First-principles data

Task: estimate the HSE12 result for a (100)-oriented Zr2CoNi surface (P21/m, monoclinic) (9.8 Å thin film).
Answer: calculated band gap 0.00 eV

Q: What does HSE06 give for Zr4CoAg (P4/mmm, tetragonal)?
A: The calculated band gap is 0.00 eV.

Task: estimate the evGW@r2SCAN result for Cd6Zn3HgSe2Te8 (Pm, monoclinic).
Answer: calculated band gap 1.40 eV

Task: estimate the evGW0@PBEsol result for CdSiPAs (I212121, orthorhombic).
Answer: calculated band gap 1.74 eV

Task: estimate the BEEF-vdW result for Hf5N4 (I4/m, tetragonal).
Answer: calculated band gap 0.00 eV

Task: estimate the HISS result for Zr2S (P-3m1, trigonal).
Answer: calculated band gap 0.00 eV

Q: What does HISS+SOC give for a (100)-oriented RaAgSF surface (P4/nmm, tetragonal) (4.3 Å thin film)?
A: The calculated band gap is 2.29 eV.

Q: What does HISS give for Y3CTe (Cmcm)?
A: The calculated band gap is 0.00 eV.

Q: What does BEEF-vdW give for a (110) film of MgYPt2 (about 7 Å thick)?
A: The calculated band gap is 0.00 eV.

Task: estimate the HSE06 result for a (10-10)-oriented Sc4PdNi3 surface (R-3m, rhombohedral) (3.9 Å thin film).
Answer: calculated band gap 0.00 eV

Q: What does revM11 give for ZnCd2Te3 (Cmc21)?
A: The calculated band gap is 5.79 eV.

Q: What does HSE06 give for a (010)-oriented CaNi2P4 surface (Fddd, orthorhombic) (4.6 Å thin film)?
A: The calculated band gap is 0.00 eV.

Task: estimate the HSE06 result for Ta3Au (P4/mmm).
Answer: calculated band gap 0.00 eV
Experimentally, Ta3Au (A15, Pm-3n) has a band gap of 0 eV (a metal, no gap).

Q: What does PBEsol+DMFT give for CaMg3CuSe5 (Imm2, orthorhombic)?
A: The calculated band gap is 0.00 eV.

Q: What does r²SCAN give for a (11-20)-oriented BaCuSi surface (P-6m2, hexagonal) (12.3 Å thin film)?
A: The calculated band gap is 0.00 eV.

Task: estimate the r²SCAN result for an isolated sheet of PdP2S6 (C2, monoclinic) (3-layer-thick film).
Answer: calculated band gap 0.84 eV

Task: estimate the HSE06 result for a (001)-oriented Zr2CuSi4 surface (Cmcm, orthorhombic) (7.3 Å thin film).
Answer: calculated band gap 0.00 eV

Task: estimate the HISS result for a (100)-oriented Zr4NiCu surface (I422, tetragonal) (13.1 Å thin film).
Answer: calculated band gap 0.00 eV

Task: estimate the HISS result for ScHfSn (P4/nmm, tetragonal).
Answer: calculated band gap 0.00 eV

Q: What does HSE06 give for Ti3V2Al (Cmmm) (remark: doubtful: it relaxed to a cell whose proportions differ from the given one's by over 8%)?
A: The calculated band gap is 0.00 eV.

Q: What does SOGGA give for the (110) surface of BaSr2Zn (P4/mmm) (8.4 Å film)?
A: The calculated band gap is 0.00 eV.

Task: estimate the mBEEF result for Ba2Ca2Ag4TeS3F4 (I4mm, tetragonal).
Answer: calculated band gap 1.68 eV

Task: estimate the vdW-DF3-opt1 result for Sr3PbBa2B2N6 (I4mm, tetragonal).
Answer: calculated band gap 0.57 eV

Task: estimate the HSE06 result for the (100) surface of GaAl2PAs2 (Immm) (7.2 Å film).
Answer: calculated band gap 0.00 eV